Simulation summary

[v2-sregTM] TiV3C2P2 in No. 156, (11-20) surface, film 7.6 angstroms in thickness: density of states within about 0.2 eV of the Fermi energy = 0.658 states/eV per atom
[HSE03] intermetallic Au2AgZn, film with its surfaces parallel to the (110) planes, thickness ≈ 10 Å, In substituted for the outermost Ag (remark: doubtful): density of states within about 0.2 eV of the Fermi energy = 0.277 states/eV per atom
[DFT-LDA] intermetallic Ta3Al2 in No. 127, (100) surface, film 6.9 angstroms in thickness: density of states within about 0.2 eV of the Fermi energy = 0.801 states/eV per atom
[GGA-PBEsol] PtNiCu3 in Imm2, (110) surface, 6.3 Å film: density of states within about 0.2 eV of the Fermi energy = 0.925 states/eV per atom